Simulation summary

Q: What does DFT (LDA) give for SiS2 in P42/nmc?
A: The incompressibility is 41 GPa.

Q: What does SevenNet-0 (machine-learned potential) give for Cu₂Al₂SeTe₃ in C2?
A: The incompressibility is 53 GPa.

Task: estimate the BLYP result for ordered Ba₀.₂₅Ca₀.₇₅S in Cmmm.
Answer: incompressibility 49 GPa

Task: estimate the DFT-PBEsol result for intermetallic CrCo₂ in Cmcm.
Answer: incompressibility 294 GPa

Task: estimate the MACE-MPA-0 (machine-learned potential) result for intermetallic TaW₂Ti₄V₂ in C2/m.
Answer: incompressibility 139 GPa

Task: estimate the MACE-MPA-0 (machine-learned potential) result for Hf₄SnBN₄ in I4/m.
Answer: incompressibility 164 GPa

Task: estimate the PET-OMat-S (machine-learned potential) result for HgZn6Se7 in R3m.
Answer: incompressibility 53 GPa

Q: What does DFT (r2SCAN) give for intermetallic NiInSn in F4̄3m?
A: The incompressibility is 96 GPa.

Q: What does MACE-MPA-0 (machine-learned potential) give for Mg₄Hg₄TeSSe₆ in Cm?
A: The incompressibility is 39 GPa.

Task: estimate the hybrid DFT (HSE06) result for Al₆PAs₅ in R3.
Answer: incompressibility 79 GPa

Task: estimate the EAM (force field) result for ordered Zr₀.₅Ti₀.₅Co in Fm3̄m.
Answer: incompressibility 137 GPa

Q: What does EAM (force field) give for intermetallic Ti₅Mo₆Cu in Immm?
A: The incompressibility is 172 GPa.

Q: What does DFT-PBEsol give for Sr3Sc2O5Te in P4/mmm?
A: The incompressibility is 89 GPa.

Q: What does hybrid DFT (HSE06) give for intermetallic CdPtSn in F4̄3m (at the lattice parameters of MgPtSn)?
A: The incompressibility is 131 GPa.

Q: What does SevenNet-0 (machine-learned potential) give for SrMg₂As₂O₈ in R3̄?
A: The incompressibility is 53 GPa.

Q: What does DFT-PBEsol give for Pb2Sn2STe3 in P4/mmm?
A: The incompressibility is 48 GPa.

Q: What does DFT-PBEsol give for Ca5Pt2Sn in I4/mcm?
A: The incompressibility is 43 GPa.

Q: What does DFT-PBEsol give for monoclinic NaHO in P21/m?
A: The incompressibility is 29 GPa.

Q: What does MACE-MPA-0 (machine-learned potential) give for the strontium titanium ruthenium oxide Sr₈TiRuO₁₂ in R3̄?
A: The incompressibility is 94 GPa.

Task: estimate the DFT (r2SCAN) result for the copper zinc indium selenide Cu₂ZnIn₂Se₅ in Cm (at the lattice parameters of Cu₂CdIn₂Se₅).
Answer: incompressibility 49 GPa

Q: What does SevenNet-0+D3(BJ) (machine-learned potential) give for the strontium zinc oxide Sr₂ZnO₃ in P3̄m1 (at the lattice parameters of Ca₂ZnO₃)?
A: The incompressibility is 221 GPa.

Q: What does DFT (r2SCAN) give for YSb2O4Cl in P4/mmm?
A: The incompressibility is 85 GPa.

Q: What does DFT (r2SCAN) give for intermetallic Au₃Ni₄In₂ in C2/m?
A: The incompressibility is 159 GPa.

Q: What does PET-MAD-S 1.6 (machine-learned potential) give for ordered Mg₀.₅Cd₀.₅Se in Amm2?
A: The incompressibility is 25 GPa.